{"formula": "cubic zinc-blende GaN with 4.17% of the cations substituted by Ca and 4.17% by Sn", "case": "stress-free, one quasi-random Ga44Ca2Sn2N48 cell", "xc": "r²SCAN+rVV10", "crystal volume per cation-sublattice site [Å^3]": 23.36}
{"formula": "rock salt ZnO with Si on 2.08% of the cation sites and compensating vacancies on 2.08% of the cation sites", "case": "stress-free, one quasi-random Zn46SiO48 cell", "xc": "r²SCAN+rVV10", "crystal volume per cation-sublattice site [Å^3]": 19.13}
{"formula": "tetragonal (P42/nmc) Hf₀.₅Zr₀.₅O₂:Y,F with Y at a cation-site fraction of 12.5% and F at an anion-site fraction of 6.25%", "case": "stress-free, one quasi-random Hf14Zr14Y4O60F4 cell", "xc": "r²SCAN+rVV10", "crystal volume per cation-sublattice site [Å^3]": 34.04}
{"formula": "Pca2₁ Hf₀.₅Zr₀.₅O₂", "case": "(011) film at 0% biaxial strain, one quasi-random Hf16Zr16O64 cell, uniform polarization reversal with oxygen crossing the cation planes, through Pbcm", "xc": "r²SCAN+rVV10", "cell volume per cation at the saddle point [Å^3]": 32.69, "calculated band gap (at the transition state) [eV]": 4.70}
{"formula": "antipolar orthorhombic (Pbca) ZrO2 with La on 3.12% of the cation sites and H on 1.56% of the anion sites", "case": "stress-free, one quasi-random Zr31LaO63H cell", "xc": "r²SCAN+rVV10", "crystal volume per cation-sublattice site [Å^3]": 33.94}
{"formula": "Mg-substituted polar orthorhombic Hf₀.₂₅Zr₀.₇₅O₂ with Mg on 3.12% of cation sites and 1.56% of the O sites vacant to compensate it", "case": "stress-free, one quasi-random Zr24Hf7MgO63 cell, lowest unconstrained path found for polarization reversal in 32 formula units", "xc": "r²SCAN+rVV10", "cell volume per cation at the saddle point [Å^3]": 33.61, "calculated band gap (at the transition state) [eV]": 4.46}
{"formula": "polar orthorhombic (Pca21) Hf0.25Zr0.75O2 with Ga on 6.25% of the cation sites and compensating vacancies on 1.56% of the O sites", "case": "stress-free, one quasi-random Zr23Hf7Ga2O63 cell, lowest unconstrained path found for polarization reversal in 32 formula units", "xc": "r²SCAN+rVV10", "cell volume per cation at the saddle point [Å^3]": 33.71, "calculated band gap (at the transition state) [eV]": 4.04}
{"formula": "Hf₀.₅Zr₀.₅O₂:Se in the polar Pca21 orthorhombic phase, 6.25% anion-site substitution", "case": "stress-free, one quasi-random Hf16Zr16O60Se4 cell, uniform polarization reversal with the polar and spacer layers swapping roles", "xc": "r²SCAN+rVV10", "cell volume per cation at the saddle point [Å^3]": 37.94, "calculated band gap (at the transition state) [eV]": 1.92}
{"formula": "zincblende Al₀.₇₅Sc₀.₂₅N with 4.17% of the cations replaced by Hf and 4.17% of the anions by C", "case": "stress-free, one quasi-random Al34Sc12Hf2C2N46 cell", "xc": "r²SCAN+rVV10", "crystal volume per cation-sublattice site [Å^3]": 23.12}
{"formula": "orthorhombic antipolar ZrO₂ (space group No. 61, Pbca) containing barium on 6.25% of its cation sites and charge-balancing oxygen vacancies on 3.12% of its O sites", "case": "clamped to the polar phase's (111) plane at 0% biaxial strain, in its own lowest orientation, one quasi-random Zr30Ba2O62 cell", "xc": "r²SCAN+rVV10", "crystal volume per cation-sublattice site [Å^3]": 34.47, "half the trace of the in-plane stress tensor (tensile positive) [GPa]": 1.0}
{"formula": "charge-compensated Sc-doped tetragonal ZrO₂ (P42/nmc) with Sc on 12.5% of cation sites and vacancies on 3.12% of O sites", "case": "clamped to the polar phase's (001) plane at -2% biaxial strain, in its own lowest orientation, one quasi-random Zr28Sc4O62 cell", "xc": "r²SCAN+rVV10", "crystal volume per cation-sublattice site [Å^3]": 32.89, "half the trace of the in-plane stress tensor (tensile positive) [GPa]": -3.4}
{"formula": "wurtzite-type Zn₀.₆₇Mg₀.₃₃O with strontium substituted on 4.17% of the cation sites", "case": "stress-free, one quasi-random Zn30Mg16Sr2O48 cell, lowest unconstrained path found for polarization reversal in 48 formula units", "xc": "r²SCAN+rVV10", "cell volume per cation at the saddle point [Å^3]": 24.36, "ratio of lattice constants c/a at the transition state": 1.569, "calculated band gap (at the transition state) [eV]": 2.11}
{"formula": "monoclinic P21/c HfO₂ with 6.25% cation-site Nd doping and 1.56% of O sites vacant for charge compensation", "case": "clamped to the polar phase's (001) plane at 0% biaxial strain, in its own lowest orientation, one quasi-random Hf30Nd2O63 cell", "xc": "r²SCAN+rVV10", "crystal volume per cation-sublattice site [Å^3]": 34.50, "half the trace of the in-plane stress tensor (tensile positive) [GPa]": -0.9}
{"formula": "Sc-substituted polar orthorhombic HfO₂ with Sc on 6.25% of cation sites and 1.56% of the O sites vacant to compensate it", "case": "(111) film at 0% biaxial strain, one quasi-random Hf30Sc2O63 cell, lowest unconstrained path found for polarization reversal in 32 formula units", "xc": "r²SCAN+rVV10", "cell volume per cation at the saddle point [Å^3]": 33.51, "calculated band gap (at the transition state) [eV]": 3.98}
{"formula": "orthorhombic antipolar ZrO₂ (space group No. 61, Pbca) containing neodymium on 6.25% of its cation sites and charge-balancing oxygen vacancies on 1.56% of its O sites", "case": "clamped to the polar phase's (111) plane at 0% biaxial strain, in its own lowest orientation, one quasi-random Zr30Nd2O63 cell", "xc": "r²SCAN+rVV10", "crystal volume per cation-sublattice site [Å^3]": 34.23, "half the trace of the in-plane stress tensor (tensile positive) [GPa]": 0.2}
{"formula": "Zn/Hf co-doped rocksalt Al₀.₆₇Sc₀.₃₃N with 8.33% Zn and 8.33% Hf on the cation sites", "case": "stress-free, one quasi-random Al24Sc16Hf4Zn4N48 cell", "xc": "r²SCAN+rVV10", "crystal volume per cation-sublattice site [Å^3]": 19.66}